| Compound | Space group | System | Method | Remark | Result |
|---|---|---|---|---|---|
| Mg2BeZn3Te6 | #156 | - | GGA-PBEsol | - | volume 28.6 Å3/atom |
| GdSc4 | #139 | - | GGA-PBEsol | not the ground state | magnetic moment 1.41 μ_B/atom |
| TiPtAl | #194 | - | HSE | - | volume 15.2 Å3/atom |
| ordered Zr0.5Ti0.5 | #187 | SL with (m, n) = (1, 1) | HSE | - | computed VBM–CBM gap 0.00 eV |
| WPt5 | #155 | - | GGA-PBEsol | doubtful | (ρλ)_c 13.44 10⁻¹⁶ Ω m² |
| Al6Sn5 | #167 | - | GGA-PBEsol | - | lowest optical-branch frequency at the BZ center (negative for an imaginary mode) 12.24 cm-1 |
| Ir2BiSbP2 | #4 | - | r²SCAN | - | conduction-band effective mass 0.38 mₑ |
| PdIr2Si2 | #164 | - | PET-MAD-S 1.6 (machine-learned potential) | - | C44 58.74 GPa; Poisson's ratio (Hill) 0.349; polycrystalline longitudinal elastic wave velocity vl 4.728 km/s; transverse acoustic velocity vT in polycrystalline form 2.277 km/s; Debye characteristic temperature from elastic data 313.3 K |
| BaVNiSb2 | I-4m2 | - | r²SCAN | - | electronic density of states near the Fermi level (within about 0.4 eV) 0.584 states/eV per atom; spin polarization near EF 24.28 %; highest spin moment of any atom 2.042 μ_B |
| Mg3Pd4Zn2 | #164 | - | PET-MAD-S 1.6 (machine-learned potential) | - | lowest optical-branch frequency at the BZ center (negative for an imaginary mode) 69.98 cm-1 |
| Co3Cu | #123 | - | HSE | doubtful: the run may have ended in a false, metastable or unconverged electronic or spin state | incompressibility 150 GPa |
| ordered Mg1.5Hg0.5MnS3 | #156 | - | PBEsol+SOC | not the ground state | highest spin moment of any atom 4.331 μ_B; magnitude of the largest atomic orbital magnetic moment 0.002 μ_B |